DFT results

crystal	space group	system	method	remark	result
SnSi5Ge6	C2	+3% strain applied along the [010] axis	DFT-PBEsol	doubtful: the gap is so narrow that the bands may be inverted	mean electron mass 0.26 electron masses
GeSi11	P3m1	-	DFT-PBEsol	-	energy of formation 0.0 eV per atom